First-principles data

InGaAs2 in Amm2 was studied in PET-MAD-S 1.6+D3(BJ) (machine-learned potential), where its incompressibility equals 60 GPa.